Computed values

transition-state theory on ωB97M-V//r2SCAN+rVV10 (no better than guessing on published processes) predicts that the initial uptake of HfCl4 with no inhibitor on Ge(100)-(2×1):H with one H per dimer atom versus amorphous SiO<sub>2</sub> with 4.1 OH nm⁻² (10 Pa precursor partial pressure) (remark: r2SCAN+rVV10 missed its lab check on sticking probabilities; first steps on ideal surfaces, not a film's selectivity; one patch of a glass that a learned potential made; the limits are for a further step that takes 1 s or no time; the slab has a lower form; this approach missed its lab check on selectivity) has a lower bound on log10 of the ratio of the uptake rate on H-terminated Ge to that on SiO<sub>2</sub> at 150 °C of -16.4, a lower bound on log10 of the ratio of the uptake rate on H-terminated Ge to that on SiO<sub>2</sub> at 250 °C of -13.9, a lower bound on log10 of the ratio of the uptake rate on H-terminated Ge to that on SiO<sub>2</sub> at 350 °C of -12.2, an upper limit on the base-10 logarithm of the ratio of precursor uptake rates on hydrogen-passivated germanium versus SiO<sub>2</sub> at 150 °C of -13.6, an upper limit on the base-10 logarithm of the ratio of precursor uptake rates on hydrogen-passivated germanium versus SiO<sub>2</sub> at 250 °C of -11.8 and an upper limit on the base-10 logarithm of the ratio of precursor uptake rates on hydrogen-passivated germanium versus SiO<sub>2</sub> at 350 °C of -10.5.